DFT results

Within SCAN+rVV10, Ir substituting for In (6-fold site) in Ni2In3 (space group #164) (1 out of 18) is found to have an average DOS within approximately ±0.4 eV of the Fermi level of 0.461 states/eV per atom.
Within r2SCAN+SOC, the (001) surface of RbSrCl3 (space group Pnma) (3.8 Å film) is found to have an electron affinity χ of 1.57 eV.
LaAlGe2 (space group #164) was studied in PBEsol+SOC (remark: doubtful: it includes the strain energy of another functional's geometry), where its formation energy equals -0.58 eV per atom.
Within r2SCAN+rVV10, Cd substituting for Cu in CaScCuSe3 (space group #63) (1 out of 6) is found to have a calculated largest eigenvalue gap in the neighborhood of the Fermi level of 1.035 eV and a calculated E_LUMO − E_HOMO of 0.000 eV.
Sr4AlIn3 (space group Pm) was studied in DFT-r2SCAN, where its mass per unit volume equals 4.139 g/cm^3, its mean distance to the closest neighbouring atom equals 3.103 angstrom, its lattice parameter along the a axis equals 7.360 angstrom, its length of lattice vector b equals 4.962 angstrom, its lattice parameter c equals 8.619 angstrom and its ∠(a, c) of the conventional cell equals 113.0 °.
Neutral Li on the Y site in LiYF4 (space group #88) (pure-element reservoirs, 24-atom supercell) was studied in DFT-PBEsol (remark: doubtful: the cell, or its vacuum, may be too small for this result), where its E_f equals 12.88 eV.
Within DFT-r2SCAN, a (11-20)-oriented surface of Cr2WMoN4 (space group #187) (7.0 Å thick) (remark: doubtful: the cells may be in different spin or electronic states, so their differences needn't come from the stated change) is found to have a work function φ of 4.40 eV.
Ni3C (space group #167) was studied in PET-OMat-S (machine-learned potential), where its cell volume per atom equals 9.8 A^3/atom.
Within MS1, the (110) surface of BaSrAl2 (space group Cmcm) (13.1 Å film) (remark: doubtful: it includes the strain energy of another functional's geometry) is found to have a surface formation energy of 0.65 J/m^2.
Within DFT (LDA), Ge substituting for Sb in Mg2InSbN4 (space group Pmn21) (1 in 4) (remark: doubtful: the moment doesn't fit the electron count, so bands are partly filled on this k-mesh) is found to have a total magnetization of the cell of 0.863 μB and a largest on-site spin moment of 0.183 μB.
The (110) surface of CoNiSi (space group Pnma) (8.8 Å film) was studied in DFT-r2SCAN, where its surface formation energy equals 2.13 J/m^2.
A 2D form of Pt3TeS4Se was studied in DFT-PBEsol (remark: doubtful), where its ionization potential equals 5.45 eV.